First-principles data

* tetragonal LaPdAuGe2 (#129): PET-MAD-S 1.6 (machine-learned potential) formation energy -0.78 eV per atom
* cubic VIrCuGa (#216), (1 1 0) slab, 6.3 Å thick layer: PBEsol surface energy 1.95 J/m²
* SnSb3 (Pmm2), Si substituting for Sb (next to 2 Sb and 4 Sn), 1 in 24: HSE06 (remark: doubtful: it includes the strain energy of another functional's geometry) substitution energy 0.87 eV
* orthorhombic YAsS (#62), phosphorus incorporated on the sulfur sublattice, 1/16 substitution: r2SCAN+D3(BJ) largest spin moment on one atom 0.457 μB